Calculated properties

MACE-MPA-0 (machine-learned potential) predicts that Sr9Te2Se (No. 12) (remark: without LO-TO splitting) has a highest-frequency Γ mode without LO–TO splitting of 112 1/cm.

r2SCAN gives RuAl2 (No. 139) (under uniaxial strain of -1.5% in the [110] direction) (remark: without LO-TO splitting) a highest-frequency Γ mode without LO–TO splitting of 457 1/cm.

PBEsol gives RbCl2 (No. 12) (in the CsCl2 lattice) (remark: without LO-TO splitting) a highest-frequency Γ mode without LO–TO splitting of 368 1/cm.

PBEsol predicts that V5Pd (No. 65) (under uniaxial strain of -0.75% in the [001] direction) (remark: without LO-TO splitting) has a highest-frequency Γ mode without LO–TO splitting of 292 1/cm.